At the r2SCAN+rVV10 with HSE06 band edges level, MoTeSe on ZrS2 (remark: this method failed a lab check: barrier for holes) shows a valence band offset of ZrS$_{2}$ with respect to MoTeSe of -1.136 eV.
According to r2SCAN+rVV10 with dielectric-dependent hybrid r2SCAN band edges, P$\bar{4}$m2 CdZnTe$_{2}$(001) [zincblende (100)] on I$\bar{4}$2d CdSnAs$_{2}$(100), coincidence cell 3 (remark: not checked against measurements) has a valence band offset of CdZnTe$_{2}$ with respect to CdSnAs$_{2}$ of -0.09 eV and a conduction band offset of CdZnTe$_{2}$ with respect to CdSnAs$_{2}$ of 1.53 eV.
At the r2SCAN+rVV10 level, F$\bar{4}$3m BP(110) with a Cmcm TiSi$_{2}$(010) overlayer (remark: this method failed a lab check: work of separation) shows a work of separation (WoS) of 2.42 J m⁻².
According to r2SCAN+rVV10, I4$_{1}$/amd TiO$_{2}$(112) with a Fm$\bar{3}$m Yb(100) overlayer has a shortest film–substrate distance of 2.21 Å and an interfacial dipole of -2.62 eV.
At the HSE06+SOC level, Hg$_{0.5}$Zn$_{0.0625}$Mg$_{0.4375}$S$_{0.4375}$Te$_{0.5625}$/Zn$_{0.5}$Cd$_{0.5}$Se$_{0.375}$Te$_{0.625}$, coherently strained to (110)-oriented GaSb shows a conduction band offset of Zn$_{0.5}$Cd$_{0.5}$Se$_{0.375}$Te$_{0.625}$ with respect to Hg$_{0.5}$Zn$_{0.0625}$Mg$_{0.4375}$S$_{0.4375}$Te$_{0.5625}$ of 0.414 eV, a valence band offset of Hg$_{0.5}$Zn$_{0.0625}$Mg$_{0.4375}$S$_{0.4375}$Te$_{0.5625}$ with respect to Zn$_{0.5}$Cd$_{0.5}$Se$_{0.375}$Te$_{0.625}$ of -0.125 eV, a calculated band gap of Hg$_{0.5}$Zn$_{0.0625}$Mg$_{0.4375}$S$_{0.4375}$Te$_{0.5625}$ of 1.137 eV and a calculated band gap of Zn$_{0.5}$Cd$_{0.5}$Se$_{0.375}$Te$_{0.625}$ of 1.425 eV.
At the r2SCAN+rVV10 level, R3m InSe(0001) with a P6/mmm TaB$_{2}$(0001) overlayer (remark: this method failed a lab check: work of separation) shows a work of separation (WoS) of 1.81 J m⁻².
According to r2SCAN+rVV10 with HSE06 band edges, the P2$_{1}$/c Co$_{2}$Al$_{9}$(001)/Fd$\bar{3}$m ZnRh$_{2}$O$_{4}$(100) contact (remark: this method failed a lab check: a barrier's change between two metals on one substrate) has an n-SBH of 1.07 eV and a p-SBH of 1.86 eV.
According to r2SCAN with HSE06 band edges, the amorphous HfO$_{2}$–InMo interface (remark: a learned potential made the glass; doubtful) has a p-SBH of 3.86 eV.
According to DFT-r2SCAN, Ru$_{2}$Si in contact with F-terminated diamond(110) has an interface energy E$_{int}$ of -2.96 J m⁻².
According to r2SCAN+rVV10, Cu(111) on RuO2(100) (rutile structure) has an interfacial cleavage energy of 1.92 J m⁻², a work of adhesion (lesser of the work of separation and twice the metal surface energy) of 1.92 J m⁻², a contact angle θ of 88 ° and an interface spacing of 1.45 Å.
At the r2SCAN+rVV10 with HSE06 band edges level, Fm$\bar{3}$m CeO$_{2}$(111) on P$\bar{3}$m1 La$_{2}$O$_{3}$(0001) shows a valence band offset of CeO$_{2}$ with respect to La$_{2}$O$_{3}$ of 0.28 eV and a conduction band offset of CeO$_{2}$ with respect to La$_{2}$O$_{3}$ of -1.52 eV.
At the r2SCAN with hybrid band edges level, amorphous Si$_{0.8}$La$_{0.2}$O$_{1.9}$ deposited on GaN (remark: a learned potential made the glass) shows a hole injection barrier of 1.656 eV.